- cubic TcSi in Pm-3m, (110)-oriented surface: r2SCAN meta-GGA work function 4.62 eV
- Pb2La2O7 in Fd-3m: a learned potential, harmonic, on a structure that the potential relaxed and DFT didn't lowest optical phonon at Γ (negative if imaginary) by a learned potential 79 cm⁻¹, highest phonon at Γ without the LO shift by a learned potential 641 cm⁻¹, lowest phonon among the waves that double the cell (negative if imaginary) by a learned potential 63 cm⁻¹, most imaginary phonon (negative, or 0 if there is none) by a learned potential 0 cm⁻¹, top of the phonon spectrum by a learned potential 651 cm⁻¹, mean phonon frequency by a learned potential 296 cm⁻¹
- Mo2C in Pnnm, (100) surface: r2SCAN meta-GGA work function 3.72 eV [experimental value: Mo2C (phase not stated): work function 4.74 eV]
- NdCuCl4 in I41/a: r²SCAN+rVV10 volume 23.0 Å³ per atom
- orthorhombic Ni24Ru3OsZn4 in Cmmm: r2SCAN meta-GGA energy of formation -0.01 eV per atom
- trigonal Bi2Sc6N3S2 in P-3m1: r2SCAN meta-GGA net moment 0.00 μB per atom
- tetragonal WSiO5 in P4/n: r2SCAN meta-GGA theoretical band gap 3.49 eV
- CH3NH3TlGe2Cl6 in P1, carriers: holes: HSE06 with spin-orbit coupling where it matters, at 300 K density-of-states mass of the holes in HSE06 0.55 mₑ
- AlP in Fd-3: r2SCAN meta-GGA electronic permittivity by r2SCAN 4.73 [experimental value: AlP (cubic, F-43m): electronic permittivity 7.4]
- Nb3V7O20 in Cm: r2SCAN meta-GGA density 5.04 g/cm³, cohesive energy 6.38 eV/atom, states at Fermi level 0.08 per eV per atom
- cubic Ti3Cu2O in P4_132, (211)-oriented surface: r2SCAN meta-GGA surface energy 2.04 J/m²
- monoclinic Hg2(HF)(OH)2F2 in P2_1: r²SCAN+rVV10 energy of formation -1.27 eV per atom
- tetragonal Na3Ga3SiSe8 in P422: HSE06 hybrid DFT theoretical least direct gap 2.73 eV
- trigonal CaMg2P2 in P-3m1: HSE06 hybrid DFT theoretical least direct gap 3.19 eV, density 2.32 g/cm³, energy above competing phases -108 meV/atom
- cubic Ga15SbAs16 in I-43m: r2SCAN meta-GGA density 5.24 g/cm³, cohesive energy 3.21 eV/atom, states at Fermi level 0.019 per eV per atom
- PdAu17Al36 in P4/mmm: r2SCAN meta-GGA volume 18.1 Å³ per atom